Calculated properties

Compound, Case, Theory, Remark, Phononic thermal conductivity kph at 200 K [W/mK], Phononic thermal conductivity kph at 400 K [W/mK], Phononic thermal conductivity kph at 600 K [W/mK]
hexagonal gallium mononitride, "O at the N position, defects of charge +1 at 1×10²⁰ cm⁻³, no scattering by free electrons or holes, mean over crystal directions", PBEsol (partly with r2SCAN force constants) + T-matrix and Boltzmann transport, the same calculation in r2SCAN missed its lab check on dopants that give free carriers; the defect's scattering is probably a little low, 301, 134, 86.6